DFT results

r²SCAN ΔSCF on r²SCAN+rVV10 geometries gives a surface Hf atom (bonded to 5 O and N, and to Cl of the adsorbate; 1.2 Å below the adsorbate-free surface's top heavy atom) beside intact adsorbed MoO2Cl2 on aminated (001) surface of monoclinic HfO2 with 3.8 bridging NH2 and 3.8 bridging OH groups per nm² (coverage 0.95 per nm²) (remark: its lab check passed, but had no case like this; the surface is metastable, as it has a lower form; less sure for a transition metal in a compound) a core-level Hf 4f7/2 binding-energy shift (relative to the substrate's own line) of 0.04 eV, an initial-state part of the Hf 4f7/2 shift (relative to the substrate's own line) of -0.01 eV and a final-state (screening) part of the Hf 4f7/2 shift (relative to the substrate's own line) of 0.05 eV.